DFT results

monoclinic HfO2 (space group P21/c), Mg on Hf's site next to W on Hf's site, charge +1, spin 1/2, about C1 symmetry, nucleus: Hf with 7 O at 2.03 to 2.21 Å, 2.17 Å from the atom with the most spin / r2SCAN on HSE06 geometries (remark: this charge is never the stable one) / site spin magnetisation (Voronoi-cell integration): -0.013 electrons